DFT results

Q: What does r2SCAN molecular dynamics give for one impact of a neutral 25 eV Ar atom on β-Si₃N₄(0001) carrying 6.0 nm⁻² NH₂ and 6.0 nm⁻² NH, NH₂-to-Cl exchanged at 4.0 nm⁻² (incident along the normal, on a line that passes 1.45 Å from Cl 0.3 Å above the top and 1.65 Å from H 0.8 Å below the top, slab at 0 K, depths below the host's highest atom, negative above it) (remark: one trajectory, not a mean)?
A: The net potential-energy increase ΔEp after 41.4 fs is 9.28 eV, the net potential-energy increase ΔEp after 44.1 fs is 10.48 eV, the net potential-energy increase ΔEp after 96 fs is 14.94 eV, the net potential-energy increase ΔEp after 159.1 fs is 10.79 eV, the net potential-energy increase ΔEp after 202.6 fs is 9.89 eV and the net potential-energy increase ΔEp after 262.6 fs is 8.01 eV.

Task: estimate the r2SCAN molecular dynamics result for one impact of a neutral 25 eV Kr atom on a-SiO₂ surface with 4.1 Si-CH₃ moieties per nm² (incident along the normal, aimed at a point 0.1 Å from the highest Si atom, on a line that passes 1.28 Å from H 1.7 Å above the top and 1.40 Å from C 0.8 Å above the top, slab at 0 K, depths below the host's highest atom, negative above it) (remark: the total energy wasn't well conserved; one trajectory, not a mean; a learned potential made the glass).
Answer: net potential-energy increase ΔEp after 50.8 fs 11.42 eV, net potential-energy increase ΔEp after 82.3 fs 12.28 eV, net potential-energy increase ΔEp after 163.6 fs 12.93 eV, net potential-energy increase ΔEp after 199.9 fs 12.25 eV, net potential-energy increase ΔEp after 234.9 fs 11.43 eV and net potential-energy increase ΔEp after 302.2 fs 8.80 eV

Task: estimate the r2SCAN molecular dynamics result for the recoil ejection of O from the surface of fluorinated bixbyite In2O3(111), with 10.1 F per nm² (kick along the outward normal to the O atom, which has 4 O-In bonds to the surface and lies 2.36 Å below the highest atom, 1.78 nm² cell at 0 K, one trajectory after a recoil of 8.522 eV).
Answer: net potential-energy increase ΔEp after 66.39 fs 6.98 eV and net potential-energy increase ΔEp after 84.39 fs 7.07 eV

Q: What does r2SCAN molecular dynamics give for one impact of a neutral 5 eV H atom on bare amorphous InGaZnO4 (incident along the normal, aimed at a point 0.1 Å from the highest In atom, on a line that passes 1.69 Å from O at the top and 0.10 Å from In 1.2 Å below the top, slab at 0 K, depths below the host's highest atom, negative above it) (remark: one trajectory, not a mean; a learned potential made the glass)?
A: The net potential-energy increase ΔEp after 0.3 fs is -0.04 eV, the net potential-energy increase ΔEp after 2.3 fs is -0.09 eV, the net potential-energy increase ΔEp after 4.3 fs is -0.13 eV, the net potential-energy increase ΔEp after 6.4 fs is 0.54 eV, the net potential-energy increase ΔEp after 8.6 fs is 4.92 eV and the net potential-energy increase ΔEp after 10.2 fs is 1.62 eV.

Task: estimate the r2SCAN molecular dynamics result for the recoil ejection of AlF2 from the surface of AlN(0001) covered with ¾ F per top-layer Al (kick along the outward normal to the group AlF2 as a whole with ligands that it shared with its neighbours, which has 3 Al-N and 2 F-Al bonds to the surface and whose Al lies 1.69 Å below the highest atom, 1.00 nm² cell at 0 K, one trajectory after a recoil of 18.94 eV).
Answer: net potential-energy increase ΔEp after 7.31 fs 2.56 eV, net potential-energy increase ΔEp after 15.2 fs 6.00 eV, net potential-energy increase ΔEp after 23.63 fs 7.76 eV, net potential-energy increase ΔEp after 35.3 fs 9.89 eV, net potential-energy increase ΔEp after 47.17 fs 9.71 eV and net potential-energy increase ΔEp after 60.28 fs 12.59 eV

Q: What does r2SCAN molecular dynamics give for one impact of a neutral 35 eV Ar atom on bare a-Al₂O₃ surface (incident along the normal, aimed at a point 0.1 Å from the middle of the widest gap between the top atoms, on a line that passes 0.60 Å from O 1.6 Å below the top and 1.78 Å from Al 1.7 Å below the top, slab at 0 K, depths below the host's highest atom, negative above it) (remark: one trajectory, not a mean; a learned potential made the glass)?
A: The net potential-energy increase ΔEp after 32.8 fs is 14.67 eV, the net potential-energy increase ΔEp after 45.5 fs is 19.12 eV, the net potential-energy increase ΔEp after 101.2 fs is 21.43 eV, the net potential-energy increase ΔEp after 148.7 fs is 18.12 eV, the net potential-energy increase ΔEp after 202.8 fs is 14.65 eV and the net potential-energy increase ΔEp after 237.3 fs is 14.62 eV.

Q: What does r2SCAN molecular dynamics give for the recoil ejection of W from the surface of W(110), with half a layer of O in threefold hollows (2×1) (kick along the outward normal to the W atom, which has 10 W-W and 2 W-O bonds to the surface and lies 1.14 Å below the highest atom, 1.13 nm² cell at 0 K, one trajectory after a recoil of 14.23 eV)?
A: The net potential-energy increase ΔEp after 139.83 fs is 11.27 eV, the net potential-energy increase ΔEp after 184.65 fs is 11.87 eV, the net potential-energy increase ΔEp after 244.14 fs is 11.56 eV and the net potential-energy increase ΔEp after 313.14 fs is 11.86 eV.

Q: What does r2SCAN molecular dynamics give for the recoil ejection of O from the surface of bare rutile TiO2(110) (kick along the outward normal to the O atom, which has 3 O-Ti bonds to the surface and lies 1.11 Å below the highest atom, 1.15 nm² cell at 0 K, one trajectory after a recoil of 11.02 eV)?
A: The net potential-energy increase ΔEp after 4.73 fs is 0.80 eV, the net potential-energy increase ΔEp after 9.81 fs is 3.08 eV, the net potential-energy increase ΔEp after 14.77 fs is 5.38 eV, the net potential-energy increase ΔEp after 22.36 fs is 7.46 eV, the net potential-energy increase ΔEp after 31.95 fs is 8.52 eV and the net potential-energy increase ΔEp after 43.61 fs is 9.08 eV.

Q: What does r2SCAN molecular dynamics give for one impact of a neutral 35 eV Ar atom on bare TiN(100) slab (incident along the normal, on a line that passes 1.08 Å from N at the top and 1.12 Å from Ti 0.2 Å below the top, slab at 0 K, depths below the host's highest atom, negative above it) (remark: one trajectory, not a mean)?
A: The net potential-energy increase ΔEp after 30.2 fs is 17.47 eV, the net potential-energy increase ΔEp after 50.6 fs is 20.83 eV, the net potential-energy increase ΔEp after 104.2 fs is 21.12 eV, the net potential-energy increase ΔEp after 135.1 fs is 14.65 eV, the net potential-energy increase ΔEp after 149.7 fs is 12.17 eV and the net potential-energy increase ΔEp after 178.3 fs is 13.23 eV.

Task: estimate the r2SCAN molecular dynamics result for the recoil ejection of Si from the surface of Si(100)-(2×1):Cl with one Cl per dimer Si atom (kick along the outward normal to the Si atom, which has 4 Si-Si bonds to the surface and lies 3.15 Å below the highest atom, 1.18 nm² cell at 0 K, one trajectory after a recoil of 13.44 eV).
Answer: net potential-energy increase ΔEp after 59.55 fs 8.75 eV, net potential-energy increase ΔEp after 75.25 fs 9.85 eV, net potential-energy increase ΔEp after 93.17 fs 10.80 eV, net potential-energy increase ΔEp after 114.98 fs 9.88 eV, net potential-energy increase ΔEp after 142.18 fs 10.30 eV and net potential-energy increase ΔEp after 170.3 fs 11.33 eV

Q: What does r2SCAN molecular dynamics give for one impact of a neutral 25 eV Kr atom on clean Mo(110) (incident along the normal, aimed at a point 0.1 Å from the highest Mo atom, on a line that passes 0.10 Å from Mo at the top and 1.47 Å from Mo 2.1 Å below the top, slab at 0 K, depths below the host's highest atom, negative above it) (remark: one trajectory, not a mean)?
A: The net potential-energy increase ΔEp after 1.3 fs is -0.04 eV, the net potential-energy increase ΔEp after 9.8 fs is -0.05 eV, the net potential-energy increase ΔEp after 18.4 fs is 0.03 eV, the net potential-energy increase ΔEp after 27 fs is 1.07 eV, the net potential-energy increase ΔEp after 36.4 fs is 10.78 eV and the net potential-energy increase ΔEp after 41 fs is 14.85 eV.

Q: What does r2SCAN molecular dynamics give for the recoil ejection of HfF from the surface of m-HfO₂(1̄11) fluorinated to 18.3 F atoms/nm² (kick along the outward normal to the group HfF as a whole with ligands that it shared with its neighbours, which has 3 Hf-O, 3 Hf-F and 1 F-Hf bonds to the surface and whose Hf lies 2.23 Å below the highest atom, 1.31 nm² cell at 0 K, one trajectory after a recoil of 22.28 eV)?
A: The net potential-energy increase ΔEp after 262.76 fs is 12.53 eV.

Q: What does r2SCAN molecular dynamics give for the recoil ejection of H from the surface of (2×1)-reconstructed Si₀.₅Ge₀.₅(100) surface with one H bonded to each dimer atom and 4.9 HCl per nm² added afterward (kick along the outward normal to the H atom, which has 1 H-Ge bond to the surface and lies 1.98 Å below the highest atom, 1.22 nm² cell at 0 K, one trajectory after a recoil of 3.443 eV)?
A: The net potential-energy increase ΔEp after 41.34 fs is 3.22 eV.

Q: What does r2SCAN molecular dynamics give for the recoil ejection of NH from the surface of amorphous Si2N2O with 1.7 NH2, 3.4 OH and 3.4 NH per nm² (kick along the outward normal to the group NH as a whole, which has 2 N-Si bonds to the surface and whose N lies 1.94 Å below the highest atom, 1.18 nm² cell at 0 K, one trajectory after a recoil of 10.66 eV) (remark: a learned potential made the glass)?
A: The net potential-energy increase ΔEp after 4.76 fs is 2.21 eV, the net potential-energy increase ΔEp after 10.3 fs is 5.55 eV, the net potential-energy increase ΔEp after 18.48 fs is 6.85 eV, the net potential-energy increase ΔEp after 30.84 fs is 8.62 eV, the net potential-energy increase ΔEp after 44.21 fs is 8.04 eV and the net potential-energy increase ΔEp after 58.4 fs is 7.72 eV.

Task: estimate the r2SCAN molecular dynamics result for one impact of a neutral 25 eV Kr atom on clean Cu(111) (incident along the normal, aimed at a point 0.1 Å from the highest Cu atom, on a line that passes 0.10 Å from Cu at the top and 1.36 Å from Cu 2.1 Å below the top, slab at 0 K, depths below the host's highest atom, negative above it) (remark: one trajectory, not a mean).
Answer: net potential-energy increase ΔEp after 78 fs 10.94 eV, net potential-energy increase ΔEp after 121.3 fs 15.08 eV, net potential-energy increase ΔEp after 206.9 fs 11.39 eV, net potential-energy increase ΔEp after 331.8 fs 5.47 eV, net potential-energy increase ΔEp after 459 fs 6.50 eV and net potential-energy increase ΔEp after 542.7 fs 5.81 eV

Task: estimate the r2SCAN molecular dynamics result for the recoil ejection of Ga from the surface of rearranged form of bare β-Ga2O3(010) (kick 25° from the outward normal at a random open azimuth to the Ga atom, which has 4 Ga-O bonds to the surface and lies 0.29 Å below the highest atom, 1.37 nm² cell at 0 K, one trajectory after a recoil of 15.52 eV).
Answer: net potential-energy increase ΔEp after 9.76 fs 2.06 eV, net potential-energy increase ΔEp after 19.12 fs 4.53 eV, net potential-energy increase ΔEp after 29.64 fs 6.14 eV, net potential-energy increase ΔEp after 41.08 fs 7.21 eV, net potential-energy increase ΔEp after 55.33 fs 8.05 eV and net potential-energy increase ΔEp after 68.4 fs 8.62 eV

Task: estimate the r2SCAN molecular dynamics result for one impact of a neutral 50 eV Ar atom on free sheet of graphene (incident along the normal, on a line that passes 0.76 Å from C at the top and 0.86 Å from C at the top, slab at 0 K, depths below the host's highest atom, negative above it) (remark: one trajectory, not a mean).
Answer: net potential-energy increase ΔEp after 29.4 fs 24.90 eV, net potential-energy increase ΔEp after 43.2 fs 30.80 eV, net potential-energy increase ΔEp after 73.1 fs 32.71 eV, net potential-energy increase ΔEp after 101.5 fs 29.15 eV, net potential-energy increase ΔEp after 133.1 fs 24.88 eV and net potential-energy increase ΔEp after 153.3 fs 22.43 eV

Task: estimate the r2SCAN molecular dynamics result for the recoil ejection of Zn from the surface of bare wurtzite ZnO(10-10) (kick 50° from the outward normal at a random open azimuth to the Zn atom, which has 3 Zn-O bonds to the surface and lies 0.34 Å below the highest atom, 1.34 nm² cell at 0 K, one trajectory after a recoil of 10.81 eV) (remark: may be off, as the trajectory didn't conserve energy well).
Answer: net potential-energy increase ΔEp after 169.39 fs 6.86 eV and net potential-energy increase ΔEp after 217.39 fs 6.85 eV

Task: estimate the r2SCAN molecular dynamics result for the recoil ejection of AlCl2 from the surface of initially clean Al(100) with 6.3 Cl atoms added per nm² (kick along the outward normal to the group AlCl2 as a whole, which has 2 Al-Cl bonds to the surface and whose Al lies 1.81 Å below the highest atom, 1.27 nm² cell at 0 K, one trajectory after a recoil of 2.807 eV).
Answer: net potential-energy increase ΔEp after 23.28 fs 0.52 eV, net potential-energy increase ΔEp after 50.49 fs 1.02 eV, net potential-energy increase ΔEp after 97.24 fs 1.33 eV, net potential-energy increase ΔEp after 186.84 fs 1.56 eV and net potential-energy increase ΔEp after 330.98 fs 1.60 eV

Task: estimate the r2SCAN molecular dynamics result for one impact of a neutral 35 eV Ar atom on GaN(0001), with three Cl for every four top Ga atoms (incident along the normal, aimed at a point 0.1 Å from the middle of the widest gap between the top atoms, on a line that passes 0.89 Å from Ga 0.1 Å below the top and 0.96 Å from N 0.7 Å below the top, slab at 0 K, depths below the host's highest atom, negative above it) (remark: one trajectory, not a mean).
Answer: net potential-energy increase ΔEp after 1 fs -0.03 eV, net potential-energy increase ΔEp after 6 fs 0.10 eV, net potential-energy increase ΔEp after 11 fs 0.83 eV, net potential-energy increase ΔEp after 16.1 fs 2.89 eV, net potential-energy increase ΔEp after 21.5 fs 5.47 eV and net potential-energy increase ΔEp after 27 fs 7.17 eV

Task: estimate the r2SCAN molecular dynamics result for the recoil ejection of Pt from the surface of clean Pt(111) (kick along the outward normal to the Pt atom, which has 9 Pt-Pt bonds to the surface and is outermost, 0.80 nm² cell at 0 K, one trajectory after a recoil of 7.781 eV).
Answer: net potential-energy increase ΔEp after 21.26 fs 0.60 eV, net potential-energy increase ΔEp after 38.55 fs 1.44 eV, net potential-energy increase ΔEp after 61.22 fs 2.72 eV, net potential-energy increase ΔEp after 82.81 fs 3.93 eV, net potential-energy increase ΔEp after 114.23 fs 5.30 eV and net potential-energy increase ΔEp after 150.23 fs 6.25 eV

Q: What does r2SCAN molecular dynamics give for the recoil ejection of Cl from the surface of MoS₂ monolayer with 2.9 added Cl atoms/nm² (kick along the outward normal to the Cl atom, which has 2 Cl-Mo bonds to the surface and lies 4.29 Å below the highest atom, 1.40 nm² cell at 0 K, one trajectory after a recoil of 4.789 eV)?
A: The net potential-energy increase ΔEp after 10.26 fs is 0.68 eV, the net potential-energy increase ΔEp after 22.49 fs is 1.84 eV, the net potential-energy increase ΔEp after 37.43 fs is 2.67 eV, the net potential-energy increase ΔEp after 55.65 fs is 2.77 eV, the net potential-energy increase ΔEp after 76.33 fs is 2.85 eV and the net potential-energy increase ΔEp after 99.82 fs is 3.22 eV.

Task: estimate the r2SCAN molecular dynamics result for the recoil ejection of O from the surface of initially clean Ru(101̄0) with 1.1 O atoms added per nm² (kick along the outward normal to the O atom, which has 3 O-Ru bonds to the surface and is outermost, 0.92 nm² cell at 0 K, one trajectory after a recoil of 6.261 eV).
Answer: net potential-energy increase ΔEp after 6.44 fs 1.43 eV, net potential-energy increase ΔEp after 14.37 fs 3.45 eV, net potential-energy increase ΔEp after 24.67 fs 4.47 eV, net potential-energy increase ΔEp after 37.63 fs 5.06 eV and net potential-energy increase ΔEp after 53.37 fs 5.38 eV